Simulation summary

melt-quenched amorphous InGaZnO4 (quench rate 270 K/ps), O atom (bonded to 2 Ga and 2 Zn; 2.48 Å from the defect) at interstitial H (charge +1; as a hydroxyl; nearest metals Ga at 2.3 Å, Zn at 2.5 Å, Zn at 2.6 Å, Ga at 2.6 Å and Zn at 2.8 Å) by HSE06 on r²SCAN geometries (remark: such values missed their lab check; a learned potential made the glass; includes a lasting rearrangement of the glass) -> quadrupole coupling C_Q of ¹⁷O 3.99 MHz
Ga2O3 in the amorphous phase, O atom (bonded to 3 Ga; 3.11 Å from the defect) at interstitial H (charge +1; as a hydroxyl; nearest metals Ga at 2.4 Å, Ga at 2.5 Å, Ga at 2.6 Å, Ga at 2.6 Å and Ga at 2.7 Å) by LAK on r²SCAN geometries (remark: such values missed their lab check; a learned potential made the glass) -> quadrupole coupling C_Q of ¹⁷O 6.62 MHz